Computed values

According to r²SCAN+rVV10, a supported Co_3 cluster on bare RuO2(110) (most stable configuration found, no reaction with the surface) (remark: this method missed its lab check; rests on an intact structure that is metastable against reacting with the surface; the slab's magnetism may be an artefact) has an island binding energy per atom with respect to well-separated adatoms (> 0 if bound) of 0.22 eV.

According to DFT (PBEsol), KTaO3 with the perovskite structure ((111)-oriented film under +2% biaxial strain, space group Cm) (remark: not checked against measurements) has a lowest optical phonon frequency ω(Γ) for the 20-atom cell with no LO-TO correction of 56 cm-1 and an ω_max(Γ) (optical modes, 20-atom cell, no LO-TO splitting) of 888 cm-1.

According to r²SCAN+rVV10, zinc cluster (n = 3) on a bare theta-phase TaN(0001) substrate with an tantalum-terminated surface (before reaction with the surface) (remark: this method missed its lab check; the program warned about an electronic state; the slab's magnetism may be an artefact; the heaped form may be barely stable, or a saddle) has a heaped or upright minus flat-lying energy difference of 1.51 eV.

At the finite-field PBEsol level, those unreacted Si-H bonds that were held in place (9 per cell) around the step Si2H6(g) → SiH3* + SiH3* (at two bonded surface atoms (bare Si and bare Ge)) on (110)-oriented silicon with hydrogen surface termination outside the reaction site (simulation cell of 1.3 nm²) (remark: not checked against measurements; the product may have lower forms; each bond is taken as a local mode) shows a total IR intensity of their stretching modes after the reaction step (electric field normal to the surface) of 47 km/mol.